Calculated properties

DFT-PBEsol run on otherwise H-terminated Si(001)-2×1, band of the wag of SiH2 bonded to two Si (mixed with the bend of SiH bonded to Cl and two Si; one mode per cell) at the reacting site before the step Cl* + H* → HCl(g) (with one atom from each of two neighbouring top atoms that aren't dimerised (SiH-Cl and SiH-H); each site atom also has an outer H), 2.4 nm² cell finished: harmonic vibrational frequency = 617 1/cm